DFT-r2SCAN gives Ti2NiF9 (space group P-3m1) (remark: doubtful; without LO-TO splitting) a highest zone-center phonon frequency of 703 cm⁻¹.

r2SCAN+rVV10 gives MnFe2Pt2Co5 (space group P4mm) a density of states within about 0.2 eV of the Fermi level of 0.579 states/eV per atom, a spin polarisation near the Fermi level of -37.99 % and a largest spin moment on one atom of 3.161 μB.

EAM (force field) predicts that NiAl2 (space group C2/m) (-0.75% biaxial strain in the (100) plane) has a volume of 13.2 Å³ per atom.

HISS predicts that Sb2AsTe (space group C2/m) (+4.5% shear deformation between [010] and [100]) has a density of states within about 0.4 eV of the Fermi level of 0.470 states/eV per atom, an energy relative to the unstrained cell of 4.030 meV/atom and a shear stress of 0.976 GPa.

TASK gives SrBiFeNbO6 (space group R3) a mean electron effective mass of 1.63 electron masses.

DFT-PBEsol predicts that Os9O10 (space group P-1) has a density of states within about 0.4 eV of the Fermi level of 0.606 states/eV per atom, a shear modulus (Hill average) of 71.85 GPa, a Young's modulus (Hill average) of 195.7 GPa, a Poisson's ratio (Hill average) of 0.362, a longitudinal speed of sound in a polycrystal of 4.800 km/s and a transverse speed of sound in a polycrystal of 2.232 km/s.

DFT-r2SCAN predicts that TaCoNi2Al4 (space group P4/mmm) has a volume of 13.1 Å³ per atom.

DFT-r2SCAN predicts that MgCdHg4S2Se4 (space group P1) has a calculated smallest direct gap of 0.325 eV.

DFT-HSE06 predicts that tetragonal CaTiO3 (space group I4/mcm) (remark: doubtful) has a mean electron effective mass of 0.77 electron masses.

SOGGA11 predicts that Cu6Hf2TiAs6 (space group P-31m) has a density of states within about 0.4 eV of the Fermi level of 0.301 states/eV per atom.

MACE-MPA-0 (machine-learned potential) predicts that Au2Cu3NiGa2 (space group Amm2) has a bulk modulus of 124 GPa.

r2SCAN+rVV10 predicts that MgCd2SnO4 (space group Imm2) has a formation energy of -1.44 eV per atom.